DFT results

Task: estimate the DFT (r2SCAN) result for an O atom (bonded to 3 Ga and 1 Zn at 1.87 to 2.17 Å) in amorphous In-Ga-Zn oxide (In:Ga:Zn = 1:4:1) (defect-free, quenched sample 7) (remark: such values missed their lab check; a learned potential made the glass).
Answer: quadrupole coupling C_Q of ¹⁷O -3.04 MHz and field-gradient asymmetry η 0.52

Task: estimate the HSE06 on r2SCAN geometries result for a Zn atom (bonded to 4 O; 3.69 Å from the defect) at an O vacancy (charge +2; the missing O was bonded to 2 In and 1 Ga; nearest metals Ga at 2.3 Å, In at 2.5 Å, Zn at 2.6 Å, In at 2.9 Å and Zn at 3.2 Å) in amorphous InGaZnO$_4$ cooled from the melt at 3 K/ps (remark: such values missed their lab check; a learned potential made the glass; includes a lasting rearrangement of the glass).
Answer: quadrupole coupling C_Q of ⁶⁷Zn 20.0 MHz

Task: estimate the ωB97M-V//r2SCAN+rVV10 result for the reaction Ga(tfac)3* → Ga vacancy + Ga(tfac)3(g) (tfac = trifluoroacetylacetonate) at a top Ga atom (originally bonded to 3 F and 2 O) on fluorinated β-Ga$_2$O$_3$(010) with 11.6 F/nm² (surface unit cell of 1.37 nm²) (remark: not checked against measurements; a state may be metastable; crowded by its periodic images; the surface is metastable, as it has a lower form).
Answer: desorption energy of the etch product 3.63 eV

Task: estimate the ωB97M-V/SMD//B3LYP-D4 result for third intermediate, H$_3$PO$_4$(aq) cleavage of Zr-O in Zr(OH)$_3$-OZr(OH)$_3$ (cluster model of ZrO$_2$) (1 further explicit water, etchant at 1 mol/L, a path on which the metal first binds the new group; at this point: with the bond whole and a new group other than water on the metal).
Answer: Zr-O Wiberg bond order (bond to the leaving group) 0.57, intrinsic atomic orbital charge on the central Zr 1.80 e and intrinsic atomic orbital charge on the leaving O -0.80 e

Q: What does ωB97M-V//ωB97X-D3(BJ) give for gas-phase ligand exchange between RhH$_2$Cl and AlH$_3$ to form RhH$_3$ and AlH$_2$Cl (remark: not checked against measurements)?
A: The reaction enthalpy at 298 K is -126.0 kJ/mol, the Gibbs energy of reaction at 100 °C and 1 bar is -125.8 kJ/mol, the Gibbs energy of reaction at 200 °C and 1 bar is -125.7 kJ/mol, the Gibbs energy of reaction at 300 °C and 1 bar is -125.6 kJ/mol and the Gibbs energy of reaction at 400 °C and 1 bar is -125.5 kJ/mol.

Q: What does r2SCAN-D4/SMD//B3LYP-D4 give for the rupture of the Si–Si bond in SiF$_3$-SiH$_3$ (a cluster representing silicon) by hydrolysis in aqueous medium with NH$_3$ as promoter (3 extra explicit H2O, [etchant] = 1 M, associative alternative to the lowest pathway found) (remark: this method missed its lab check)?
A: The Gibbs energy barrier at 25 °C (largest rise from the reactants or any minimum reached first) is 77.6 kJ/mol.

Q: What does DFT (PBEsol) give for CdSe (cadmium selenide) (F$\bar{4}$3m) (stretched along [100], otherwise unconstrained) (remark: the same calculation in r2SCAN missed its lab check; in r2SCAN an instability sets in before the peak)?
A: The ideal tensile strength (first peak of the true stress) is 16.9 GPa.

Q: What does harmonic transition-state theory on RPBE//rev-vdW-DF2 give for the reaction Mo((CH3)3CN)2(N(CH3)2)2* → Mo((CH3)3CN)2(CH3NCH2)(N(CH3)2)* + H* on Mo(321) precovered with 1.8 (CH3)3CN per nm² (1.67 nm² surface supercell) (remark: it may split as it lands; may be too fast, as any rise to the separated fragments isn't counted; the reactant is unbound in this method, so this means little)?
A: The log10 of the forward rate constant in s⁻¹ (200 °C) is -7.2, the log10 of the forward rate constant in s⁻¹ (300 °C) is -3.8 and the log10 of the forward rate constant in s⁻¹ (400 °C) is -1.4.